| Formula | Symmetry | Case | Method | Remark | Result |
|---|---|---|---|---|---|
| zircon-type ZrSiO4 | - | Be_Si | r2SCAN | the spin is unsure | unpaired-electron count n_unp at a net charge of 0 2; unpaired-electron count n_unp at a net charge of -1 1; unpaired-electron count n_unp at a net charge of -2 0.0; m_loc(Be), q = 0, PAW-sphere projection -0.03 μB |
| Si2H6* → SiH3SiH2* + H* on the Ni-terminated (100) surface of δ-Ni2Si (b < a < c setting) with 2.9 CH2CHCH2/nm² preadsorbed | - | A = 1.05 nm² | optB88-vdW//rev-vdW-DF2 | not checked against measurements; the layer rearranges into a higher form than its reference, and a lower one may exist; it may split as it lands; an adsorbate has partly split | reaction energy with each species adsorbed separately -0.20 eV |
| gas-phase dissociative ionization e⁻ + Cu(MeCp)2 → Cu(MeCp) + MeCp⁺ + 2 e⁻ | - | - | r2SCAN-D4//ωB97X-D3(BJ) | not checked against measurements; a ground state's spin is unsure | thermodynamic threshold (T = 0 K) 10.43 eV |
| divanadium nitride | P-31m | Pd diffusion via vacancies, V-site substitutional–vacancy pair, vacancy also on the V site | r2SCAN | not checked against measurements; activation energies built on it missed their lab check | migration barrier in all three dimensions 2.73 eV; highest saddle-point energy for solute jumps, relative to the most stable solute–vacancy pair 0.90 eV |
| Si-N bond-breaking reaction in wet etching of silicon nitride (modeled as a Si(NH2)3-N(SiH3)2 cluster) by aqueous HF2⁻ with NH4⁺ | - | 3 additional explicit water molecules, 1 M preassociated etchant, associative pathway | ωB97M-V/SMD//B3LYP-D4 | this method missed its lab check | second-step (H transfer) transition-state electronic energy relative to the reactants at infinite separation -73.8 kJ/mol |
| hydrogenated amorphous SiCN with 21 atomic percent hydrogen (simulated as Si46N32C26H28) | - | reaction Si-H + H2 → Si-H + H2 of one molecule with one Si-H bond, for one 1.46 Å bond taken because it yields a low product, the attacked Si being bonded to 1 H, 2 N and 1 C and the leaving H to 1 Si | PBE0-D3(BJ) on r2SCAN+rVV10 geometries | the glass is a bond-switching model; this glass's gap and easiest reactions may be those of defects | calculated Γ-point band gap of the cell before the molecule is introduced 3.19 eV; calculated Γ-point band gap of the supercell in the pre-reaction complex 3.19 eV; calculated Γ-point band gap of the cell at the transition state 3.04 eV; calculated Eg (supercell, Γ, product state) 3.19 eV |
| chlorinated rutile TiO2(110), with 2.6 terminal Cl and 2.6 bridging Cl per nm² | - | reacted HBr (split into Br (on Ti) and H (on O)), adsorbed at an areal density of 0.87/nm² | r2SCAN on r2SCAN+rVV10 geometries | other products may be lower | adsorbate-induced vacuum level shift relative to the adsorbate-free surface -0.02 eV |
| AlP (F-43m) with O on 6.25% of the P sites (1.5×10²¹ cm⁻³) | - | periodic array of neutral dopants, at the undoped r2SCAN lattice, site symmetry 3m, no spin-orbit coupling | LAK on r2SCAN geometries | not checked against measurements; other states lie between the host-like edges | calculated doping-induced change in the separation of the host-like conduction and valence band edges 0.073 eV |
| bare m-HfO2(001) surface | - | surface Hf atom (bonded to 6 O, and to N of the adsorbate; 1.1 Å below the adsorbate-free surface's top heavy atom) beside reacted SiMe3(NHSiMe3) (split into C3H10NSi (on Hf) and C3H9Si (on O)), adsorbed at an areal density of 0.95/nm² | r2SCAN on r2SCAN+rVV10 geometries | the surface is metastable, as it has a lower form; other products may be lower | ground-state partial charge on Hf from Bader analysis 2.61 e; Bader charge of Hf with the core hole (hole charge included) 2.72 e |
| β-Ga2O3 | C2/m | H on O's site, threefold (two tetrahedral Ga neighbors) O site, charge +1 | HSE06 (partly with r2SCAN force constants) + T-matrix | not checked against measurements; the defect's scattering is probably a little low; a charged defect's resonance can depend on the cell's size | lowest frequency of resonant phonon scattering, identified from phase shifts, sharp or broad 3.2 THz |
| sixfold-coordinated site on GaF3(01-12) | - | reaction Ga(acac)3* → Ga vacancy + Ga(acac)3(g) at a top Ga atom (originally bonded to 6 F), cell area 2.01 nm² | RPBE//r2SCAN+rVV10 | not checked against measurements; a state may be metastable | desorption energy (E_des) of the etch product -0.90 eV |
| reaction Ru(Me-amd)2(CO)2* → Ru(Me-amd)(CO)2* + Me-amd* on Ru(0001) precovered with 7.5 O per nm² | - | 1.59 nm² cell, Me-amd: N,N'-dimethylacetamidinate | rev-vdW-DF2 | this method missed its lab check on clean surfaces' barriers; the barrier may be far too high, as the path may not begin at the reactant's lowest pose; the clean surface was searched harder than the layer; it binds differently on the clean surface | change in transition-state energy from the clean surface, with both energies relative to the gas 2.62 eV |
| transition state of the gas-phase abstraction reaction between SiH(CH3)3 and NH2 to give SiH(CH2)(CH3)2 and NH3 | - | along the doublet reaction coordinate | ωB97X-D3(BJ) | - | magnitude of ν_imag 1792 cm⁻¹; q_Hirshfeld (first reactant fragment) 0.05 e; net unpaired spin population on the atoms from the first reactant 0.47 |
| [Cu(C2H6O2)(H2O)2]+ (solvent: water) | - | distorted T-shaped, singlet, ligand bound by 1 alcohol OH, protonated at alcohol O and coordinated alcohol O; ligand, in any protonation state: ethylene glycol | B3LYP-D4/C-PCM with no outer waters | - | highest harmonic vibrational frequency 3815 cm⁻¹ |
| amorphous InGaZnO4 slab bearing 6.9 OH per square nanometer of surface | - | band of the Zr-O stretch of O bonded to two Zn and Zr (mixed with the symmetric Zn-O stretch of O bonded to two Zn and Zr; one mode per cell) at the reacting site after the step O-ZrCl3* + H2O → O-ZrCl2(OH)* + HCl (earlier: ZrCl4 binds at O-H and loses Cl as HCl), simulation cell of 1.2 nm² | r2SCAN+rVV10 | one small patch, and a learned potential made the glass; other bonds also changed, which the equation doesn't show; the product may have lower forms | mean internuclear distance r of the bonds taking part in the stretch 1.949 Å; longitudinal interatomic force constant (Cartesian IFC) of the bond 16.9 eV/Å²; portion of the band attributable to the stated motion 62 % |
| gaseous AlMe(NH2) | - | name: amido(methyl)aluminium | binary-encounter-Bethe (BEB) theory on Hartree-Fock orbitals with an ωB97M-V threshold | this method missed its lab check | peak value of the total electron ionisation cross-section Q_ion 9.08 Å² |
| W self-diffusion along the Σ5 (001) twist grain boundary in bcc W | - | - | r2SCAN | this method missed its lab check | W vacancy migration energy along [310] 0.80 eV; W vacancy migration energy along [-130] 0.80 eV; tungsten self-interstitial migration barrier, [310] direction 0.47 eV; tungsten self-interstitial migration barrier, [-130] direction 0.47 eV |
| Al(iPr-amd)(CH3)2 adsorbed on Al/Cu-terminated θ-CuAl2(101) | - | iPr-amd: N,N'-diisopropylacetamidinate | optB88-vdW//rev-vdW-DF2 | the same calculation in rev-vdW-DF2 missed its lab check on binding energies | Gibbs adsorption energy within the harmonic approximation at 200 °C and 10 Pa 0.46 eV; Gibbs adsorption energy within the harmonic approximation at 300 °C and 10 Pa 0.79 eV; Gibbs adsorption energy within the harmonic approximation at 400 °C and 10 Pa 1.11 eV |
| β-Si3N4(0001) (NH2: 6.0 nm⁻², NH: 6.0 nm⁻²) | - | band of the bend of CH bonded to two C and Ru (the 5th highest in wavenumber of 7 such; one mode per cell) at the reacting site after the step Ru(chd)(CO)3 → Ru(chd)(CO)2* + CO (chd = 1,3-cyclohexadiene), simulation cell of 1.5 nm² | PBEsol | not checked against measurements; the product may have lower forms | IIR per cell (E ⊥ surface) 0.3 km/mol |
| Ge_i in amorphous Zr2Al2O7 | - | average of the lowest-energy sites of the cells | DD-PBE0 on r2SCAN geometries | not checked against measurements; a learned potential made the glass | (4+/2+) charge transition level above the VBM 3.35 eV; (2+/0) charge transition level above the VBM 4.41 eV |
| wurtzite gallium nitride | - | P_N-Li_Ga associate, charge -2, atom: P with 3 Ga at 2.19 Å and 1 Li at 2.23 Å, part of the defect | r2SCAN | - | ground-state q_Bader(P) -1.04 e |
| rock-salt CaO with 1 Be for Ca in 16 formula units | - | stress-free, space group R3m | LDA | not checked against measurements | calculated band gap 3.59 eV |
| insertion RhCl3(g) + SiF2(g) → Rh(SiClF2)Cl2(g) | - | - | ωB97X-D3(BJ) | - | Hirshfeld charge on Rh in the product 0.38 e; Hirshfeld charge on Si in the product 0.38 e |
| amorphous HfO2 on amorphous InGa3Zn2O8 | - | Hf atom (bonded to 6 O at 2.04 to 2.24 Å; 3.4 Å from the defect's centre; at the interface) at an O vacancy with added N (charge +3; spin moment 2 μB; 0.1 Å into the amorphous HfO2 from the interface) in a stack | PBEsol ΔSCF on HSE06 geometries | atoms' shifts narrowly missed their lab check; one small model of the interface; includes a wider rearrangement of the stack; atoms move off their sites; the frozen core made Hf's shifts 21% too large in test molecules | initial-state Hf 4f CLS vs. the mean line of the defect-free a-HfO2 interior 0.28 eV; total minus initial-state Hf 4f BE shift, both measured from the mean line inside the amorphous HfO2 with the defect absent -0.03 eV |